{"compound": "HfLaN3Nb(100) surface", "space_group": "P2_1/m", "system": "11.1-Å-thick slab", "method": "HSE", "remark": "doubtful: it includes the strain energy of another functional's geometry", "surface energy [J/m²]": 2.22}
{"compound": "Co2Sc3Zn", "space_group": "P4/mmm", "method": "GGA-PBEsol", "lattice constant a [Å]": 3.093, "lattice constant c [Å]": 9.842, "density [g/cm³]": 5.611, "mean distance to the nearest neighbour [Å]": 2.693, "shortest distance between two atoms [Å]": 2.649}
{"compound": "Ti2NbSi2", "space_group": "P4/mbm", "system": "neutral Si vacancy, 30-atom cell, from the pure elements", "method": "r²SCAN", "formation energy [eV]": 3.55}
{"compound": "Au4Rh(110) surface", "space_group": "I4/m", "system": "13.5-Å-thick slab", "method": "HSE", "density of states within about 0.2 eV of the Fermi level [states/eV per atom]": 0.480}